## MoSnSb in Fddd
r2SCAN meta-GGA results
avg. Im ε_inter for λ from 800 to 2500 nm: 28

## Hf2Zr2C3 in C2/m
r2SCAN meta-GGA results
avg. Im ε_inter for λ from 800 to 2500 nm: 17

## YNi3AuB in P6/mmm
r2SCAN meta-GGA results
avg. Im ε_inter for λ from 800 to 2500 nm: 40

## Pd6ZnBi in P4/mmm
r2SCAN meta-GGA results
avg. Im ε_inter for λ from 800 to 2500 nm: 41

## Ti2Pt2Cu2ZnAl in P-4m2
r2SCAN meta-GGA results
avg. Im ε_inter for λ from 800 to 2500 nm: 23

## Y8Bi3Te4Se in R-3m
r²SCAN+rVV10 results
avg. Im ε_inter for λ from 800 to 2500 nm: 12

## TaNb5Ru6 in Immm
r2SCAN meta-GGA results
avg. Im ε_inter for λ from 800 to 2500 nm: 41

## LaSc2NiIr2Sn3 in Amm2
r2SCAN meta-GGA results
avg. Im ε_inter for λ from 800 to 2500 nm: 29

## SrCa2AlO in P4/mmm
r2SCAN meta-GGA results
avg. Im ε_inter for λ from 800 to 2500 nm: 4.2

## La3CoGa10 in Pmmm
r2SCAN meta-GGA results
avg. Im ε_inter for λ from 800 to 2500 nm: 31

## RhZr2Te4 in C2/m
r²SCAN+rVV10 results
avg. Im ε_inter for λ from 800 to 2500 nm: 29

## NdRhIn in P-62m
r2SCAN meta-GGA results
avg. Im ε_inter for λ from 800 to 2500 nm: 43

## RaNbO3 in Pm-3m
r2SCAN meta-GGA results
avg. Im ε_inter for λ from 800 to 2500 nm: 0.24

## MnCo2NiGa4 in R-3m
r2SCAN meta-GGA results
avg. Im ε_inter for λ from 800 to 2500 nm: 19

## NiRhSn4 in I4/mcm
r2SCAN meta-GGA results
avg. Im ε_inter for λ from 800 to 2500 nm: 38

## CoNi in Pnma
r2SCAN meta-GGA results
avg. Im ε_inter for λ from 800 to 2500 nm: 37

## Hf2Ni3IrSi4 in P-4m2
r2SCAN meta-GGA results
avg. Im ε_inter for λ from 800 to 2500 nm: 27

## Mg2TaPd9 in P4/mmm
r2SCAN meta-GGA results
avg. Im ε_inter for λ from 800 to 2500 nm: 27

## CaNi6Sn6 in Immm
r2SCAN meta-GGA results
avg. Im ε_inter for λ from 800 to 2500 nm: 33

## CaLaPt2 in Amm2
r2SCAN meta-GGA results
avg. Im ε_inter for λ from 800 to 2500 nm: 17

## ScNi2P2 in P4/nmm
r2SCAN meta-GGA results
avg. Im ε_inter for λ from 800 to 2500 nm: 35

## SrRhSi2 in P21/m
r2SCAN meta-GGA results
avg. Im ε_inter for λ from 800 to 2500 nm: 20

## Mg4ZrPt15 in P4/mmm
r2SCAN meta-GGA results
avg. Im ε_inter for λ from 800 to 2500 nm: 41

## CaTaGe3 in P63/mmc
r2SCAN meta-GGA results
avg. Im ε_inter for λ from 800 to 2500 nm: 25

## Ru2Si in Pnma
r2SCAN meta-GGA results
avg. Im ε_inter for λ from 800 to 2500 nm: 50

## ZrVPd6 in P4/mmm
r2SCAN meta-GGA results
avg. Im ε_inter for λ from 800 to 2500 nm: 21

## Ti2GeH in I4/mcm
r2SCAN meta-GGA results
avg. Im ε_inter for λ from 800 to 2500 nm: 25

## BaAlSn3 in Cmcm
r2SCAN meta-GGA results
avg. Im ε_inter for λ from 800 to 2500 nm: 22

## LaNi2Sn2 in I4/mmm
r2SCAN meta-GGA results
avg. Im ε_inter for λ from 800 to 2500 nm: 16

## TaCo2Pd in P4/mmm
r2SCAN meta-GGA results
avg. Im ε_inter for λ from 800 to 2500 nm: 23

## CaIrGe in P4/nmm
r2SCAN meta-GGA results
avg. Im ε_inter for λ from 800 to 2500 nm: 11

## ScMnCoSi2 in I-4m2
r2SCAN meta-GGA results
avg. Im ε_inter for λ from 800 to 2500 nm: 30